First-principles data

Within TPSS, ScGaN2 (space group P4/mmm) (-2.4% uniaxial strain along [100]) is found to have a calculated bandgap of 0.0 eV.
Al2GaScN4 (space group P-42m) (-0.8% biaxial strain in the (001) plane) was studied in GGA-PBE, where its calculated bandgap equals 2.8 eV.
In2AlN3 (space group P3m1) was studied in HSE, where its calculated bandgap equals 1.1 eV.
PtSTe (space group F-43m) was studied in HSE, where its calculated bandgap equals 1.1 eV.
Within GGA-PBEsol, NiScLaO4 (space group I4mm) is found to have a calculated bandgap of 0.0 eV.
AuCuI2 (space group R3m) was studied in HSE, where its calculated bandgap equals 1.5 eV.
Pt3InAgO8 (space group R3m) was studied in PBE0@PBE, where its calculated bandgap equals 3.2 eV.
ZnHF (space group F-43m) was studied in PBE+rVV10L, where its calculated bandgap equals 2.0 eV.
TaLuP2Cl2 (space group R-3m) was studied in HSEsol, where its calculated bandgap equals 0.0 eV.
A sheet of WMoTe4 (+3% uniaxial strain along a shortest lattice vector) was studied in HSE03 (remark: doubtful: the k-points may have missed a band edge, or a crossing of bands), where its calculated bandgap equals 1.3 eV.
Within GLLB-SC, CuInGeSe4 (space group I-4) (-2% biaxial strain in the (001) plane) is found to have a calculated bandgap of 1.6 eV. In the lab, unstrained CuInGeSe4 (tetragonal) shows a band gap of 1.26 eV.
AlZr3C2 MAX phase (space group P63/mmc) was studied in DFT-LDA, where its calculated bandgap equals 0.0 eV.
Sr2PtSO6 (space group C2/m) was studied in HSE06@PBE, where its calculated bandgap equals 3.8 eV.
Within rev-vdW-DF2, Mn2Sb2O5 (space group P-3m1) is found to have a calculated bandgap of 0.0 eV.
Within HSE06@PBE, sinoite (Si2N2O) (+3.6% biaxial strain in the (010) plane, other dimensions held) is found to have a calculated bandgap of 5.8 eV.
Within GGA-PBEsol, ZnCd2STe2 (space group Imm2) (+2% biaxial strain in the (001) plane, other dimensions held) is found to have a calculated bandgap of 0.6 eV.